Simulation summary

Compound & System & Method & Remark & Minimum ALD-window substrate temperature (50–400 °C scanned) [°C] \\
\hline
thermal ALD cycle Ni(CH$_2$CHCH$_2$)$_2$ / purge / H$_2$ / purge for Ni on Ni(111) & doses: 10 Pa for 2 s then 100 Pa for 10 s, with 5 s purges & a mean-field microkinetic model on optB88-vdW//rev-vdW-DF2 (worse than guessing on published processes) & this model missed its lab check; the model has no sink for the precursor's carbon, so any that stays limits growth & 150 \\